DFT results

Within hybrid DFT (HSE06), YMgGe (I4/mmm) is found to have a D(E) averaged from about 0.2 eV below to about 0.2 eV above E$_F$ of 0.279 states/eV per atom. BSiGeAs (P-4) was studied in DFT (PBEsol), where its E$_f$ equals 0.0 eV per atom. Within hybrid DFT (HSE06), Mo substituting for Nb in LiNbO2 (R3m) (1 in 13) (remark: doubtful: it includes the strain energy of another functional's geometry) is found to have a substitution energy of 3.4 eV. Within hybrid DFT (HSE06), Al$_4$CuPtEu$_2$ (Pm) is found to have a D(E) averaged from about 0.4 eV below to about 0.4 eV above E$_F$ of 0.386 states/eV per atom, a spin polarization near the Fermi level of 5.08 % and a largest on-site spin moment of 6.958 μB. Within hybrid DFT (HSE06), the (11-20) surface plane of MnBaP$_2$Se$_8$ (P-3) (9.1 Å thick film) (remark: doubtful) is found to have an ionisation energy of 5.8 eV. Within hybrid DFT (HSE06), the (110) surface of CaMgAu2 (P4/mmm) (9.7 Å film) is found to have an electron work function of 3.2 eV. Within optPBE-vdW, the (11-20) surface plane of Ti$_4$SiC$_2$Sb (P-6m2) (6.2 Å thick film) is found to have a D(E) averaged from about 0.2 eV below to about 0.2 eV above E$_F$ of 0.674 states/eV per atom. The (101) surface of Mg4Au5Al (P4/mmm) (12.7 Å film) was studied in hybrid DFT (HSE06) (remark: doubtful), where its D(E) averaged from about 0.2 eV below to about 0.2 eV above E$_F$ equals 0.250 states/eV per atom.